First-principles data

## CaYGa2 (Fm-3m)
DFT-r2SCAN results
interband ε2 (3 eV): 12
interband ε2 (5 eV): 4.2